Calculated properties

thermal ALD of copper films on Cu(111) from [Cu(acac)2] with consecutive CH<sub>3</sub>CH<sub>2</sub>I and H<sub>2</sub> exposures, doses: 10 Pa for 2 s then 100 Pa for 10 s then 100 Pa for 10 s, with 5 s purges, acac: acetylacetonate by a mean-field microkinetic model on rev-vdW-DF2 (worse than guessing on published processes) (remark: this model missed its lab check; the precursor already loosens a ligand as it lands; the model has no sink for the precursor's carbon, so any that stays limits growth; no sign that the precursor is stable; the precursor may go on decomposing, so the real window may end far lower; the film may be impure; by-products leave only because the model's crowding weakens their binding; the window has gaps) → upper temperature limit of the ALD window (scanned from 50 to 400 °C) 400 °C